When tetragonal TiOCl2 in No. 123 is calculated with HSE, the theoretical min. direct gap is 2.601 eV.